First-principles data

Ga4CdSb4S [R3m, #160], at a temperature of 600 K | r2SCAN+rVV10 | lattice thermal conductivity: 5.4 W/(m K) | isotopically pure lattice thermal conductivity: 5.4 W/(m K) | lattice thermal conductivity in 100 nm grains: 3.0 W/(m K) | lattice thermal diffusivity: 3.6 mm²/s | isochoric heat capacity: 1.47 MJ/(m³ K) | heat capacity weighted anharmonic linewidth percent of frequency: 2.1
BaLa2O4 [Pnma] | r2SCAN | rms displacement along one axis at 0 K (Ba): 0.038 Å | rms displacement along one axis at 0 K (La): 0.033 Å | rms displacement along one axis at 0 K (O): 0.065 Å
NbTaZnO6 [P21212, #18], at a temperature of 300 K | r2SCAN | frequency below which heat is carried in 100 nm grains (50%): 69 cm-1 | frequency below which heat is carried in 100 nm grains (90%): 271 cm-1
AgLaOS [P4/nmm, #129] | r2SCAN | highest mode slope: 3.5 cm-1/GPa | highest mode Gruneisen parameter: 0.58 | least Gruneisen parameter of modes from 50 cm-1: 0.58 | bulk modulus: 77 GPa
MnBi2Te4 [R-3m, #166], at a temperature of 300 K | r2SCAN+rVV10 | lattice thermal conductivity (a): 1.8 W/(m K) | lattice thermal conductivity (b): 1.8 W/(m K) | lattice thermal conductivity (c): 0.66 W/(m K)
HfZn2O4 [C2/m, #12], at a temperature of 600 K | r2SCAN | frequency below which heat is carried (50%): 55 cm-1 | frequency below which heat is carried (90%): 192 cm-1
AsP3 [Cm, #8] | HSE06 + SOC | undoped conductivity over relaxation time (best conducting, 300 K): 0.00012 ×10¹⁸ per Ω m s | undoped conductivity over relaxation time (best conducting, 600 K): 0.073 ×10¹⁸ per Ω m s | undoped conductivity over relaxation time (best conducting, 900 K): 0.77 ×10¹⁸ per Ω m s | undoped conductivity over relaxation time (second, 300 K): 8.8e-05 ×10¹⁸ per Ω m s | undoped conductivity over relaxation time (second, 600 K): 0.054 ×10¹⁸ per Ω m s | undoped conductivity over relaxation time (second, 900 K): 0.58 ×10¹⁸ per Ω m s
AuKTe [P63/mmc, #194] | r2SCAN + SOC (remark: The undoped crystal's own electrons and holes change the coefficient by 10 μV/K or more up to 10²⁰ per cm³ at 300 K, up to 10²⁰ at 600 K and up to 10²⁰ at 900 K, and the second set's often at heavier doping and lower temperature too. Those values, of which some even have their sign reversed, hang on the overlap, and on giving electrons and holes the same relaxation time. r2SCAN can close a real gap) | undoped Seebeck coefficient (a, 300 K): -52 μV/K | undoped Seebeck coefficient (a, 600 K): -65 μV/K | undoped Seebeck coefficient (a, 900 K): -61 μV/K | undoped Seebeck coefficient (c, 300 K): 99 μV/K | undoped Seebeck coefficient (c, 600 K): 109 μV/K | undoped Seebeck coefficient (c, 900 K): 118 μV/K
Si3C [P-4m2] | HSE06 + SOC | undoped carriers of each sign (300 K): 5.7e+19 per cm³ | undoped carriers of each sign (600 K): 9.5e+19 per cm³ | undoped carriers of each sign (900 K): 1.4e+20 per cm³
InMg2PN4 [Pmn21, #31] | r2SCAN (remark: signs depend on the cell's orientation) | piezoelectric stress coefficient (e15): 0.44 C/m² | piezoelectric stress coefficient (e24): 0.43 C/m² | piezoelectric stress coefficient (e31): 0.58 C/m² | piezoelectric stress coefficient (e32): 0.66 C/m² | piezoelectric stress coefficient (e33): -1.23 C/m²
InS [Pnnm, #58], mobile electrons | r2SCAN + SOC | Seebeck coefficient at 900 K (doping 1e+18 per cm³): -594 μV/K | Seebeck coefficient at 900 K (doping 1e+19 per cm³): -397 μV/K | Seebeck coefficient at 900 K (doping 1e+20 per cm³): -210 μV/K | Seebeck coefficient at 900 K (doping 1e+21 per cm³): -105 μV/K
SrTb2O4 [Pnma] | r2SCAN | formation energy: -3.62 eV per atom
BaLaCuTeS2 [Cmcm] | HSE06 + SOC | undoped Seebeck coefficient (a, 900 K): 110 μV/K | undoped Seebeck coefficient (b, 900 K): -958 μV/K | undoped Seebeck coefficient (c, 900 K): -276 μV/K
alpha-MoSi2 | r2SCAN + SOC (remark: The undoped crystal's own electrons and holes change the coefficient by 10 μV/K or more up to 10²¹ per cm³ at 300 K, up to 10²¹ at 600 K and up to 10²¹ at 900 K, and the second set's often at heavier doping and lower temperature too. Those values hang on the overlap, and on giving electrons and holes the same relaxation time. HSE06 gives these bands no gap) | undoped Seebeck coefficient (300 K): 0 μV/K | undoped Seebeck coefficient (600 K): 0 μV/K | undoped Seebeck coefficient (900 K): 1 μV/K
MnAlSi [I4mm], at 600 K | r2SCAN | lattice thermal conductivity: 16 W/(m K) | isotopically pure lattice thermal conductivity: 17 W/(m K) | lattice thermal conductivity in 100 nm grains: 13 W/(m K) | lattice thermal diffusivity: 5.0 mm²/s | isochoric heat capacity: 3.31 MJ/(m³ K) | heat capacity weighted anharmonic linewidth percent of frequency: 1.1
Al3Sr3N5 [P-1, #2] | r2SCAN | highest phonon frequency: 818 cm-1 | highest longitudinal phonon frequency at gamma: 818 cm-1 | mean phonon frequency: 376 cm-1 | Debye temperature of the mean phonon frequency: 722 K | widest phonon gap: 0 cm-1 | zero point energy: 70.0 meV/atom
half-Heusler FeTaSb [F-43m, #216] | r2SCAN | mean phonon frequency (Ta): 143 cm-1 | mean phonon frequency (Fe): 270 cm-1 | mean phonon frequency (Sb): 174 cm-1
NaBO4H4 [P212121, #19] | r2SCAN | highest polar longitudinal frequency: 3752 cm-1
Mo2Cs3Br9 [P63/mmc, #194] | r2SCAN+U+rVV10 | rms displacement along one axis at 0 K (Cs): 0.052 Å | rms displacement along one axis at 0 K (Mo): 0.041 Å | rms displacement along one axis at 0 K (Br): 0.052 Å
orthorhombic Ba2SiO4 [Pnma, #62], O 1s core level, reference: IrO2, in space group 136 | r2SCAN | binding energy from the valence band top: 528.07 eV | binding energy shift: -1.93 eV | initial state part of the shift: -4.07 eV | screening part of the shift: 2.14 eV
TiS2O8 [R3, #146] | r2SCAN | isochoric specific heat at 298 K: 0.726 J/(g K)
MgSr2TeO6 [C2/m, #12], mobile holes (h⁺) | HSE06 + SOC | Seebeck coefficient at 600 K (doping 1e+18 per cm³): 791 μV/K | Seebeck coefficient at 600 K (doping 1e+19 per cm³): 593 μV/K | Seebeck coefficient at 600 K (doping 1e+20 per cm³): 395 μV/K | Seebeck coefficient at 600 K (doping 1e+21 per cm³): 202 μV/K
ZnAg6F12 [R-3, #148] | r2SCAN | rms displacement along one axis at 0 K (Ag): 0.044 Å | rms displacement along one axis at 0 K (Zn): 0.042 Å | rms displacement along one axis at 0 K (F): 0.073 Å
ZrF4 [P21/c, #14] | r2SCAN | rms displacement at 298 K (Zr, a): 0.063 Å | rms displacement at 298 K (Zr, b): 0.062 Å | rms displacement at 298 K (Zr, c): 0.060 Å | rms displacement at 298 K (F, a): 0.099 Å | rms displacement at 298 K (F, b): 0.098 Å | rms displacement at 298 K (F, c): 0.094 Å